Calculated properties

Within rev-vdW-DF2//r2SCAN+rVV10, a neutral Bi atom on Ge's site in Ge(111) surface covered with adsorbed hydrogen (surface cell area 1.25 nm²) (remark: r2SCAN+rVV10 missed its lab check) is found to have a segregation energy from layer 8 to the surface layer, negative if favorable of 0.07 eV, an energy change on moving the substituent from the eighth atomic layer to the second (negative if favourable) of 0.11 eV, a 8th-to-3rd-layer segregation energy (negative if favourable) of -0.01 eV, a segregation energy E(L4) − E(L8) of 0.02 eV and a segregation energy from layer 8 to the surface layer, with the site's H released as ½ H2 gas (negative if favorable) of -1.40 eV.
Within rev-vdW-DF2//r2SCAN+rVV10, a neutral N atom on Ge's site in H-covered Ge(111) (1.25 nm² cell) (remark: r2SCAN+rVV10 missed its lab check) is found to have a segregation energy from layer 8 to the surface layer, negative if favorable of -1.27 eV, an energy change on moving the substituent from the eighth atomic layer to the second (negative if favourable) of -0.50 eV, a 8th-to-3rd-layer segregation energy (negative if favourable) of -0.26 eV, a segregation energy E(L4) − E(L8) of -0.03 eV and a segregation energy from layer 8 to the surface layer, with the site's H released as ½ H2 gas (negative if favorable) of -0.77 eV.
Within HSE06-D3(BJ)//r2SCAN+rVV10, a neutral Te atom on Si's site in Si(111) surface covered with adsorbed hydrogen (surface cell area 1.15 nm²) (remark: r2SCAN+rVV10 missed its lab check) is found to have a segregation energy from layer 8 to the surface layer, negative if favorable of 0.98 eV, a segregation energy E(L4) − E(L8) of 0.07 eV and a segregation energy from layer 8 to the surface layer, with the site's H released as ½ H2 gas (negative if favorable) of -1.53 eV.